First-principles data

Crystal; Space group; System; measured; Method; Remark; Result
Ta11Au2C9; R-3m; -; -; r2SCAN; -; "density 15.12 g/cc; energy relative to competing phases 36 meV atom⁻¹; cohesive energy of the solid 8.02 eV atom⁻¹; Fermi-level density of states 0.42 per eV per atom"
La₂SbO₅; Pnma; -; -; r²SCAN+rVV10; -; formation energy -3.03 eV atom⁻¹
Ca₃LaNi₂Co₂N₄; Cmm2; -; -; PBEsol; the magnetic order is undecided; "maximum local magnetic moment 0.30 μB; saturation magnetization 0.00 T; abs((N_↑ − N_↓)/(N_↑ + N_↓)) at E_F 0.00 %; energy gain of the FM state over the most stable alternative spin configuration -1 meV per magnetic atom"
FeInO₃; P6₃mc; -; -; r²SCAN+U; -; "shear modulus G 71 GPa; E 190 GPa"
Li₂O; P3̄; -; Li2O (Fm-3m): bulk modulus 89 GPa (room temperature or extrapolated to static limit); r2SCAN; -; K_0 82 GPa
Fe2PdSb6; P21/c; double counting: fixed, bands: r2scan, kelvin: 600; -; r²SCAN+DMFT at 600 K with a fixed double counting; -; magnetic-ion character at the poorer band edge in DMFT, set to 0 if gapless or if a wide band determines the gap 0.00 %
Cu₂SiO₃(SeO₃); P2₁/c; -; -; HSE06+D3; -; calculated electronic band gap 3.90 eV
Tl₂Cu₂SiTe₄; Ibam; -; -; r²SCAN+rVV10; -; V/N 27.4 Å3/atom
PbHfSe₃; Pnma; -; -; G₀W₀@r²SCAN (with r²SCAN's spin-orbit coupling added); -; "minimum vertical band gap from one-shot GW with spin-orbit coupling 1.76 eV; calculated G0W0+SOC direct–fundamental gap difference 0.00 eV"
Sr2TaP2; Ibam; no spin; -; r2SCAN; -; V/N 26.0 Å3/atom
NaYIrH6; F-43m; -; -; r2SCAN; -; K_0 66 GPa
AgFe5O8; P4332; -; -; r²SCAN linear response, Monte Carlo; -; Curie point from linear-response theory 899 K
TiMoC₂; R3̄m; -; -; r2SCAN; -; V/N 10.2 Å3/atom
KLaSi; P4/nmm; -; -; r2SCAN; -; formation energy -0.26 eV atom⁻¹
Ti₄CoIr; Cmmm; -; -; r2SCAN; the magnetic order is undecided; net magnetization 0.00 μB/atom
MgMnF₆; R3̄; -; -; r2SCAN; the magnetic order is undecided; net magnetization 0.38 μB/atom
Ag₃B₇O₁₃Cl; F4̄3c; -; -; HSE06; -; V/N 9.7 Å3/atom
Li2MgAs2; P63mc; -; -; r²SCAN+rVV10; -; net magnetization 0.00 μB/atom
PdS₂O₇; P6₃/m; -; -; HSE06; -; "calculated minimum direct band gap 2.33 eV; calculated energy gap including spin-orbit interaction 2.34 eV"
Sr₂O(O₃); Cm; (111) surface plane; -; r2SCAN; perhaps lowered by a distortion; γ_surf 0.41 J/m^2
Ba₃SrV₂W₂O₁₂; R3̄; -; -; r²SCANh; -; calculated electronic band gap 1.17 eV
NiFeN; P4/mmm; -; -; r2SCAN; the magnetic order is undecided; net magnetization 0.96 μB/atom
Er₆Mn₅O₁₈; P2₁/c; -; -; r²SCAN+U; -; K_0 174 GPa
Cr₂Si₄O₁₁; C2/m; -; -; r²SCAN+U+rVV10; -; V/N 13.5 Å3/atom